SiH₃OC(CH₃)(CHC(CH₃)(O))* → SiH₂OC(CH₃)(CHC(CH₃)(O))* + H* on Ni(111) was studied in rev-vdW-DF2 (remark: not checked against measurements; a lower, chelated state may have been missed), where its reaction energy (each species adsorbed separately) equals -2.36 eV.

Within rev-vdW-DF2, dissociation of adsorbed CH₃CHCH₂ into adsorbed CH₃CHCH and an adsorbed H atom on Ni-terminated δ-Ni₂Si(100) (axes b < a < c) (remark: not checked against measurements) is found to have a reaction energy (each species adsorbed separately) of 0.47 eV.

The reaction O-[C3H7Cl2Si]* + MoO2Cl2 → O-MoOCl2(O[C3H7Cl2Si])* at a full inhibitor layer of trichloro(propyl)silane (bound by Si(nPr)Cl3 + H* → SiC3H7Cl2* + HCl; 2.7 per nm²) on amorphous Al₂O₃ with 7.2 OH/nm² (lateral cell area: 1.11 nm²) was studied in ωB97M-V//r2SCAN+rVV10 (remark: not checked against measurements; one patch of a glass that a learned potential made; the slab has a lower form), where its reaction energy (from the separated reactants to the adsorbed products) equals -0.99 eV.

*IrF₂ → *IrF + *F over Ir(111) was studied in RPBE//rev-vdW-DF2 (remark: this method puts whole depositions too far uphill), where its reaction energy (each species adsorbed separately) equals -0.25 eV.

Within RPBE//rev-vdW-DF2, the reaction BO* → B* + O* on Al/Sc-terminated Al3Sc(111) (remark: not checked against measurements; the surface itself rearranges; an adsorbed atom has sunk below the surface) is found to have a reaction energy (each species adsorbed separately) of -0.63 eV.

Within rev-vdW-DF2//r2SCAN+rVV10, the etch step (*O)3Si(CH3) + HF(g) + H2O(g) → (*O)2SiF(CH3) + *OH + H2O(g) (HF breaking the Si-O back bond, with H2O as the proton's relay) on amorphous SiO₂ with a surface Si-CH₃ density of 4.1 nm⁻² (initial coordination shell of the reacting Si: 3 O at 1.61, 1.64 and 1.66 Å plus 1 C at 1.84 Å, scissile bond 1.66 Å, supercell area 1.45 nm²) (remark: not checked against measurements; may include the release of crowding strain; one patch of a glass that a learned potential made; one site of one small amorphous model) is found to have a reaction energy (from the separated reactants to the separated products) of -1.59 eV and a reaction energy (from the separated reactants to the adsorbed products, before desorption) of -2.25 eV.

Within RPBE//rev-vdW-DF2, *CH₂C(O)CHC(CH)O → *CH₂C(O)CHC(C)O + *H over Ru(101̄1) (remark: not checked against measurements) is found to have a reaction energy (each species adsorbed separately) of -0.37 eV.

the dissociation of adsorbed C₂H₄ into 2 adsorbed CH₂ on Si-terminated IrSi(011) (lattice parameters b < a < c) was studied in rev-vdW-DF2 (remark: not checked against measurements), where its reaction energy (each species adsorbed separately) equals 0.24 eV.

the reaction W((CH3)3CN)2(N(CH3)2)2* → W(CH3C(CH2)(CH3)N)((CH3)3CN)(N(CH3)2)2* + H* on W(110) was studied in RPBE//rev-vdW-DF2 (remark: this method puts whole depositions too far uphill), where its reaction energy (each species adsorbed separately) equals -0.55 eV.

Within r2SCAN on r2SCAN+rVV10 geometries, the reaction Si-O + H2 → Si-H + H-O of one molecule with one Si-O bond in fluorosilicate glass (SiOF) with 7 atomic percent fluorine (model composition Si₃₆F₈O₆₈) (search over bonds of this kind, lowest result) (remark: the same calculation in r2SCAN+rVV10 missed its lab check on reaction energies; the glass is a bond-switching model) is found to have a reaction energy (from the free gas and the empty glass, negative if favourable) of 0.83 eV.

splitting of chemisorbed CH₃CHNCH₃ into adsorbed CH₃CNCH₃ and a hydrogen adatom on Al-terminated RuAl(100) was studied in optB88-vdW//rev-vdW-DF2 (remark: not checked against measurements), where its reaction energy (each species adsorbed separately) equals -0.06 eV.

The reaction Zr-O + HCl → Zr-Cl + H-O of one molecule with one Zr-O bond in amorphous ZrO2 (at one 2 Å bond picked for a low transition state, with the attacked Zr bonded to 6 O, and the leaving O to 2 Zr at an angle of 146° to the bond) was studied in r2SCAN on r2SCAN+rVV10 geometries (remark: the same calculation in r2SCAN+rVV10 missed its lab check on reaction energies; a learned potential made the glass; other bonds change too; the search is unsure in glasses with a metal; the molecule falls apart with next to no barrier; the attacked bond doesn't fully break), where its reaction energy (from the free gas and the empty glass, negative if favourable) equals -0.08 eV.

The reaction aniline → NHPh* + H* (by N-H scission, opening one of the surface's Si-N bonds) on a-Si₃N₄ surface bearing 4.3 NH₂ groups and 4.3 NH groups per nm² (lateral cell area: 1.16 nm²) was studied in HSE06-D3(BJ)//r2SCAN+rVV10 (remark: not checked against measurements; its edge-sharing tetrahedra may be unusually reactive; one patch of a glass that a learned potential made; the slab has a lower form), where its reaction energy (from the separated reactants to the adsorbed products) equals -0.81 eV.

the reaction SiI2* → SiI* + I* on Si-terminated TiSi(210) (axes b < c < a) was studied in RPBE//rev-vdW-DF2 (remark: not checked against measurements; a bond is so stretched that an adsorbate may be little more than its pieces), where its reaction energy (each species adsorbed separately) equals 0.08 eV.

Within r2SCAN+rVV10, the reaction MoCl5 → MoCl4* + Cl* at a full inhibitor layer of aniline (bound by aniline + OH* → C6H6N* + H2O; 4.2 per nm²), less one molecule per cell, on amorphous HfO2 with 6.7 OH per nm² (1.19 nm² cell) (remark: not checked against measurements; in the adsorbed product the ligand only bridges to the surface; one patch of a glass that a learned potential made) is found to have a reaction energy (from the separated reactants to the adsorbed products) of -1.26 eV.

Within rev-vdW-DF2, the reaction hfac* → CF3C(O)CC(CF3)O* + H* on Al-terminated θ-CuAl2(001) (hfac: hexafluoroacetylacetonate) (remark: not checked against measurements; the surface itself rearranges) is found to have a reaction energy (each species adsorbed separately) of 0.95 eV.